DFT results

Task: estimate the DFT-r2SCAN result for MgAg$_{2}$Cd (Fm-3m, no. 225).
Answer: plasma frequency 8.72 eV, rms Fermi velocity 14.4 ×10⁵ m/s and resistivity times mean free path 9.42 ×10⁻¹⁶ Ω m²